Br48 Cu8 Mo1 Tl23 in P1, No. 1 / r2SCAN+U+rVV10 (remark: the magnetic order is undecided) / highest magnetic moment on any atom 2.29 μB / spontaneous magnetization 0.01 T / energy of the lowest non-ferromagnetic order relative to the ferromagnetic state 0.0 meV per magnetic atom
Cu13 Ni1 O8 in Cm, No. 8 / r²SCAN (remark: the magnetic order is undecided) / highest magnetic moment on any atom 1.11 μB / spontaneous magnetization 0.12 T / absolute spin polarisation at the Fermi level 66 % / energy of the lowest non-ferromagnetic order relative to the ferromagnetic state 2 meV per magnetic atom
Ni17 Y2 in R-3m, No. 166 / r²SCAN / highest magnetic moment on any atom 0.65 μB / spontaneous magnetization 0.45 T / absolute spin polarisation at the Fermi level 71 % / energy of the lowest non-ferromagnetic order relative to the ferromagnetic state 52 meV per magnetic atom; vs experimental value: Ni17 Y2 (P63/mmc): saturation moment per atom 0.26 μB
Cr2 Hg2 V5 in I4/mmm, No. 139 / r²SCAN / highest magnetic moment on any atom 2.69 μB / spontaneous magnetization 0.18 T / absolute spin polarisation at the Fermi level 16 %
B1 Fe5 Ge2 in I4/mcm, No. 140 / r²SCAN (remark: the magnetic order is undecided) / highest magnetic moment on any atom 2.40 μB / spontaneous magnetization 1.43 T / absolute spin polarisation at the Fermi level 47 % / energy of the lowest non-ferromagnetic order relative to the ferromagnetic state 0.0 meV per magnetic atom
As23 Gd1 Se24 Te12 in Cm, No. 8 / r2SCAN+rVV10 (remark: the magnetic order is undecided) / highest magnetic moment on any atom 6.98 μB / spontaneous magnetization 0.05 T / energy of the lowest non-ferromagnetic order relative to the ferromagnetic state 0.0 meV per magnetic atom
Cr2 La3 O12 Ru2 Sr1 in P1, No. 1 / r²SCAN / highest magnetic moment on any atom 2.29 μB / spontaneous magnetization 0.15 T / absolute spin polarisation at the Fermi level 100 %
TiRe3N6 in P63/mcm / r²SCAN (remark: the magnetic order is undecided) / highest magnetic moment on any atom 0.22 μB / spontaneous magnetization 0.00 T / absolute spin polarisation at the Fermi level 0.00 % / energy of the lowest non-ferromagnetic order relative to the ferromagnetic state -1 meV per magnetic atom